With optB88-vdW, we obtain for MgCN2 in R-3m an average volume per atom of 11 Å³ per atom.